Simulation summary

We ran r2SCAN on luzonite-type InGa3P4 [P-43m] and found that its indium electric field gradient (V_zz) is 0.00 ×10²¹ V/m², its gallium electric field gradient (V_zz) is -1.47 ×10²¹ V/m², its (V_xx − V_yy)/V_zz at the Ga site is 0.00, its Ga quadrupolar coupling magnitude is 6.09 MHz, its highest NQR transition frequency for Ga is 3.05 MHz and its phosphorus electric field gradient (V_zz) is -1.37 ×10²¹ V/m². When Ba4(HF2)(PF6)3F4 [P-1] is calculated with r2SCAN, the electron occupation of the 2p subshell per fluorine atom is 5.6 and the occupied F 2p band center relative to the valence band maximum is -3.11 eV. When AgMg₂Ba [R3m] is calculated with r2SCAN, the bare Drude plasma energy is 4.29 eV, the lowest bare plasma energy over all polarisations is 2.84 eV, the lowest plasmon excitation energy is 8.10 eV, the plasmonic FOM (−Re ε/Im ε) at 633 nm is 1.5, the fraction of incident sunlight absorbed by an opaque specimen is 35 % and the light transmittance τ_v of a 10 nm layer is 58 %. When Y2AuZn16 [R3m] is calculated with r2SCAN, the C_abs/V of a small sphere in water (400–700 nm) is 11 μm²/μm³ and the C_abs/V of a small sphere in water (700–1350 nm) is 4.6 μm²/μm³.